Computed values

MgHgS2 (R3m), +3% biaxial strain in the (0001) plane by vdW-DF-cx => lowest optical phonon at the zone centre (negative if imaginary) 42.51 cm⁻¹
WTeMo₂O₁₂ (#75), ε_biax = -2.25% in the (100) plane, all other strains zero by B3LYP => calculated band gap 2.33 eV
K₂Te (potassium telluride) (#225) by vdW-DF-cx => lowest optical phonon at the zone centre (negative if imaginary) 112.6 cm⁻¹
CrNbO4 (Cmcm) by GGA-PBEsol (remark: not the ground state) => magnetic moment 0.50 μB/atom